DFT results

Compound  Space group  System  Theory  Remark  Result  expt.
L12 Rh3Nb(3 1 1) surface  -  4.6 Å thick film  HSE06  -  N(E) within ~0.2 eV of EF 0.603 states/eV per atom  -
AuPt2(0001) surface  P-3m1  7.0 Å thick film  r2SCAN  doubtful  N(E) within ~0.2 eV of EF 1.163 states/eV per atom  -
NiCo  Pnma  -  PBEsol  -  N(E) within ~0.2 eV of EF 1.026 states/eV per atom; spin polarization near the Fermi level -70.67 %; highest spin magnetic moment among all atomic sites 1.728 μ_B  NiCo (Fm-3m): ordered moment = 1.8 μB (for Co, neutron diffraction)
Ni3Ge(1 0 0) surface  I4/mmm  5.4 Å thick film  SCAN+rVV10  -  N(E) within ~0.2 eV of EF 1.140 states/eV per atom  -
ZnRh2Ge(1 1 0) surface  Fm-3m  8.4 Å thick film  r²SCAN+D3(BJ)-ATM  -  N(E) within ~0.2 eV of EF 0.485 states/eV per atom  -
Pd2TiSc(1 1 0) surface  P4/mmm  8.9 Å thick film  HSE06  -  N(E) within ~0.2 eV of EF 0.504 states/eV per atom  -
Ta4NbC5  -  (001) film, about 9 Å thick, with V for the outermost Ta  HISS  -  N(E) within ~0.2 eV of EF 0.398 states/eV per atom  -
Al3CuMg3Ge2(10-10) surface  P-62m  17.4 Å thick film  PBEsol  -  N(E) within ~0.2 eV of EF 0.255 states/eV per atom  -
Sn2In3PtY3  -  (10-10) surface slab, ~13 Å thick, indexed on the ordered crystal's axes, outermost Sn replaced by Si  PBEsol  -  N(E) within ~0.2 eV of EF 0.401 states/eV per atom  -
Al4CuCoRu2(1 1 0) surface  P4mm  8.4 Å thick film  r2SCAN  -  N(E) within ~0.2 eV of EF 0.500 states/eV per atom; spin polarization near the Fermi level -8.75 %; highest spin magnetic moment among all atomic sites 1.112 μ_B  -
IrLaGeN  -  (100) surface slab, ~10 Å thick, indexed on the ordered crystal's axes, outermost Ir replaced by Co  r2SCAN  -  N(E) within ~0.2 eV of EF 0.368 states/eV per atom; spin polarization near the Fermi level -16.15 %; highest spin magnetic moment among all atomic sites 1.178 μ_B  -
AuCu4  I4/m  (110) surface, 12.4 Å film  r²SCAN+SOC  -  N(E) within ~0.2 eV of EF 0.334 states/eV per atom  -